{"compound": "CuI", "space_group": "#156", "system": "+1% biaxial strain in the (0001) plane", "method": "r²SCAN+D3(BJ)", "unit-cell edge length a [Å]": 4.138, "unit cell dimension c [Å]": 21.41, "density ρ [g/cm³]": 5.978, "average nearest-neighbour interatomic distance [Å]": 2.579, "minimum first-shell coordination distance d_min of I [Å]": 2.575, "distance from iodine to the furthest atom in its first coordination sphere [Å]": 2.674, "expt.": "unstrained CuI (marshite, sphalerite type, F-43m): density 5.71 g/cm³ (299 K, X-ray diffraction)"}
{"compound": "GeBiSbTe4", "space_group": "#160", "system": "+1% biaxial strain in the (0001) plane", "method": "rev-vdW-DF2", "unit-cell edge length a [Å]": 4.358, "unit cell dimension c [Å]": 41.11, "density ρ [g/cm³]": 6.734, "average nearest-neighbour interatomic distance [Å]": 3.021, "minimum first-shell coordination distance d_min of Sb [Å]": 3.042, "distance from antimony to the furthest atom in its first coordination sphere [Å]": 3.172}
{"compound": "10H-SiC", "space_group": "#156", "system": "+1% uniaxial strain along [1-100]", "method": "DFT (r2SCAN)", "unit-cell edge length a [Å]": 3.099, "unit cell dimension c [Å]": 25.16, "density ρ [g/cm³]": 3.201, "average nearest-neighbour interatomic distance [Å]": 1.888, "minimum first-shell coordination distance d_min of Si [Å]": 1.887, "distance from silicon to the furthest atom in its first coordination sphere [Å]": 1.897, "expt.": "unstrained SiC (10H, P3m1): a = 3.08, c = 25.18 Å; unstrained SiC (hexagonal or cubic): density 3.217 g/cm³"}
{"compound": "In2NSb", "space_group": "#160", "method": "DFT (r2SCAN)", "unit-cell edge length a [Å]": 3.950, "unit cell dimension c [Å]": 21.43, "density ρ [g/cm³]": 6.288, "average nearest-neighbour interatomic distance [Å]": 2.351, "minimum first-shell coordination distance d_min of Sb [Å]": 2.763, "distance from antimony to the furthest atom in its first coordination sphere [Å]": 2.927}